DFT (r2SCAN) predicts that Li3Ni2H7 (space group I4/mmm, tetragonal) has a states at the Fermi level per eV per atom of its element (Ni 3d) of 0.11 and a states at the Fermi level per eV per atom of its element (H 1s) of 0.025. DFT (r2SCAN) predicts that Y2PdCu4Ga3 (space group P-4m2, tetragonal) has an interband ε2 (0.5 eV) of 125, an interband ε2 (0.75 eV) of 61, an interband ε2 (1 eV) of 38, an interband ε2 (1.25 eV) of 25, an interband ε2 (1.5 eV) of 14 and an interband ε2 (2 eV) of 7.6. r²SCAN+SOC gives RbKAgCl3 (space group P21/m, monoclinic) a valence spin splitting of 0.00 meV, a valence spin splitting coefficient α of 0.00 eV Å, a conduction spin splitting of 0.00 meV and a conduction spin splitting coefficient α of 0.00 eV Å. DFT (r2SCAN) gives Cd(HF)(AsF6)2 (space group P21/c, monoclinic) an electron density of states mass of 0.72 m_e, an effective density of conduction states at 300 K of 1.5e+19 per cm³, a distance to the next conduction band of 0.98 eV, a hole density of states mass of 25 m_e, an effective density of valence states at 300 K of 3.1e+21 per cm³ and a distance to the next valence band of 0.00 eV.